HSE06 run on trigonal Cr5Te6 in #163 finished: calculated VBM–CBM gap = 0.00 eV
HSE06 run on monoclinic Tl2LaCeSe4 in #10 finished: calculated VBM–CBM gap = 2.02 eV
HSE06 run on monoclinic PtGeSe in #14 finished: calculated VBM–CBM gap = 0.27 eV
GW (G0W0 from r2SCAN) run on monoclinic Sr3Be2O5 in #14 finished: calculated VBM–CBM gap = 6.45 eV